First-principles data

crystal  symmetry  theory  calculated VBM–CBM gap [eV]
RaCrN2  Cmce  hybrid DFT (HSE06)  0.57
SrBa2Si2  No. 127  DFT (r2SCAN)  0.00
Pd2ZrY  No. 38  DFT (r2SCAN)  0.00
BiPd2Mg  No. 225  DFT (r2SCAN)  0.00
FeMnLaGe2  No. 119  hybrid DFT (HSE06)  0.00
Ba2In7Sn  P-4m2  DFT (r2SCAN)  0.00
C14H20CoCuN4O12  No. 2  hybrid DFT (HSE06)  2.45
HfFeSr2O6  No. 225  hybrid DFT (HSE06)  0.00
Al2Cu2PdFeTi2  No. 115  DFT (r2SCAN)  0.00
AgLiRb2F6  No. 225  hybrid DFT (HSE06)  2.67
Tl2CaSnO6  R3  hybrid DFT (HSE06)  1.81
Ba6As2PO  No. 14  hybrid DFT (HSE06)  0.00